Computed values

AlRb3H6 (Fm-3m)
functional: r²SCAN
electron density of states mass: 0.41 m_e
effective density of conduction states at 300 K: 6.6e+18 per cm³
distance to the next conduction band: 1.83 eV
hole mass: 2.7 m_e
hole density of states mass: 16 m_e
effective density of valence states at 300 K: 1.6e+21 per cm³

ZrMnBa2Se5 (Cmc21)
functional: r²SCAN+rVV10
electron density of states mass: 0.98 m_e
effective density of conduction states at 300 K: 2.4e+19 per cm³
distance to the next conduction band of its spin: 0.17 eV
hole mass: 3.8 m_e
hole density of states mass: 4.3 m_e
effective density of valence states at 300 K: 2.2e+20 per cm³

CuCe2BaS5 (I4/mcm)
functional: r²SCAN
electron density of states mass: 11 m_e
effective density of conduction states at 300 K: 9e+20 per cm³
distance to the next conduction band of its spin: 0.00 eV
distance to the conduction bottom of the other spin: 0.65 eV
hole mass: 35 m_e
hole density of states mass: 18 m_e

Re2MnSr4O12 (R-3m)
functional: r²SCAN+U
electron density of states mass: 3.9 m_e
effective density of conduction states at 300 K: 1.9e+20 per cm³
distance to the next conduction band of its spin: 0.01 eV
hole mass: 11 m_e
hole density of states mass: 22 m_e
effective density of valence states at 300 K: 2.5e+21 per cm³

MnBa2Cl6 (P21/c)
functional: r²SCAN+U+rVV10
electron density of states mass: 2.4 m_e
effective density of conduction states at 300 K: 9.2e+19 per cm³
distance to the next conduction band of its spin: 0.22 eV
hole density of states mass: 24 m_e
effective density of valence states at 300 K: 2.9e+21 per cm³
distance to the next valence band of its spin: 0.21 eV

LiCd4Ge5O14(OH) (P-1)
functional: r²SCAN
electron density of states mass: 0.32 m_e
effective density of conduction states at 300 K: 4.6e+18 per cm³
distance to the next conduction band: 1.49 eV
hole mass: 9.7 m_e
hole density of states mass: 8.3 m_e
effective density of valence states at 300 K: 6e+20 per cm³

FrRbTl2Cl8 (I-4)
functional: r²SCAN+rVV10
electron density of states mass: 0.80 m_e
effective density of conduction states at 300 K: 1.8e+19 per cm³
distance to the next conduction band: 0.54 eV
hole mass: 16 m_e
hole density of states mass: 22 m_e
effective density of valence states at 300 K: 2.5e+21 per cm³

KInSiSe2S (C2/m)
functional: r²SCAN+rVV10
electron density of states mass: 1.5 m_e
effective density of conduction states at 300 K: 4.7e+19 per cm³
distance to the next conduction band: 0.68 eV
hole mass: 0.82 m_e
hole density of states mass: 2.6 m_e
effective density of valence states at 300 K: 1e+20 per cm³

RuInBa2O6 (Fm-3m)
functional: r²SCAN
electron density of states mass: 3.0 m_e
effective density of conduction states at 300 K: 1.3e+20 per cm³
distance to the next conduction band of its spin: 0.20 eV
hole mass: 2.6 m_e
hole density of states mass: 3.2 m_e
effective density of valence states at 300 K: 1.4e+20 per cm³

C18H32CdN6O6S2 (P-1)
functional: r²SCAN+rVV10
electron density of states mass: 9.8 m_e
effective density of conduction states at 300 K: 7.6e+20 per cm³
distance to the next conduction band: 0.88 eV
hole mass: 12 m_e
hole density of states mass: 11 m_e
effective density of valence states at 300 K: 9.2e+20 per cm³

C2H8FN4O4P (Cc)
functional: r²SCAN+rVV10
electron density of states mass: 13 m_e
effective density of conduction states at 300 K: 1.1e+21 per cm³
distance to the next conduction band: 0.00 eV
hole mass: 14 m_e
hole density of states mass: 20 m_e
effective density of valence states at 300 K: 2.2e+21 per cm³

MnMgP2O7 (C2)
functional: r²SCAN+U
electron density of states mass: 0.55 m_e
effective density of conduction states at 300 K: 1e+19 per cm³
distance to the next conduction band of its spin: 0.54 eV
hole mass: 12 m_e
hole density of states mass: 11 m_e
effective density of valence states at 300 K: 8.8e+20 per cm³